La2ScSn2 (Immm) / AM05 (remark: doubtful: it includes the strain energy of another functional's geometry) / enthalpy of formation -0.7 eV/atom
Pd5AuSn3 (P63/mcm) / PET-OMAD-S (machine-learned potential) / enthalpy of formation -0.5 eV/atom
YLuTa2O8 (I-4) / PBEsol / enthalpy of formation -3.3 eV/atom
Sr4MgZn3Ge4 (Imm2) / HSE06 (remark: doubtful: it includes the strain energy of another functional's geometry) / enthalpy of formation -0.5 eV/atom
K4Ca4AsP3 (P-1) / r2SCAN / enthalpy of formation -1.0 eV/atom
Mo3Pt5 (Pmm2) / PET-OMat-S (machine-learned potential) / enthalpy of formation -0.2 eV/atom
CuGe<sub>2</sub>O<sub>5</sub> (P-1, No. 2) / PBEsol / enthalpy of formation -1.4 eV/atom
GaAlPBi (Pmn21) / GAM (remark: doubtful: it includes the strain energy of another functional's geometry) / enthalpy of formation 0.3 eV/atom
CaCuAuSn2 (P1) / r²SCAN+D3(BJ) (remark: doubtful: it includes the strain energy of another functional's geometry) / enthalpy of formation -0.4 eV/atom
TaTi2C2 (P63/mmc) / MACE-MPA-0 (machine-learned potential) / enthalpy of formation -0.7 eV/atom
SnGe3C2 (P3m1) / HSE06 (remark: doubtful: it includes the strain energy of another functional's geometry) / enthalpy of formation 0.7 eV/atom
Ag2ZnSnS4 (Ama2) / r2SCAN / enthalpy of formation -0.5 eV/atom
YSbSe<sub>3</sub> (Cc, No. 9) / PBEsol / enthalpy of formation -1.0 eV/atom
iridium monosilicide (P2<sub>1</sub>/c, No. 14) / HSE06 / enthalpy of formation -0.8 eV/atom [experiment: IrSi (Pnma): formation enthalpy = -128 kJ/mol (298 K)]
BaSrCaFeSe<sub>6</sub> (P4<sub>2</sub>/mmc, No. 131) / PBEsol / enthalpy of formation -1.0 eV/atom
KBe<sub>4</sub>As<sub>3</sub> (P4/mmm, No. 123) / r2SCAN / enthalpy of formation -0.4 eV/atom
PtPdZnGa (P4mm) / optB86b-vdW / enthalpy of formation -0.5 eV/atom
Sn<sub>2</sub>CdS<sub>3</sub> (Cmmm, No. 65), ordered Amm2 structure / r²SCAN+D3(BJ) / enthalpy of formation -0.6 eV/atom
LaAg<sub>2</sub>Sn<sub>2</sub> (I4/mmm, No. 139) / PBEsol / enthalpy of formation -0.5 eV/atom
SrIrAlO<sub>6</sub> (P-31c, No. 163) / SevenNet-0 (machine-learned potential) / enthalpy of formation -1.8 eV/atom
GePbC (I-4m2, No. 119) / LAK (remark: doubtful: it includes the strain energy of another functional's geometry) / enthalpy of formation 1.0 eV/atom
DyCu2Si2 (I4/mmm) / PBEsol / enthalpy of formation -0.6 eV/atom
V<sub>3</sub>Ir<sub>2</sub> (P4/mmm, No. 123) / LDA (remark: doubtful: it includes the strain energy of another functional's geometry) / enthalpy of formation -0.4 eV/atom
Sc5PdSi4 (P4/mmm) / PET-OMat-S (machine-learned potential) (remark: doubtful: the cell's symmetry or starting geometry may have kept it from a lower structure) / enthalpy of formation -0.6 eV/atom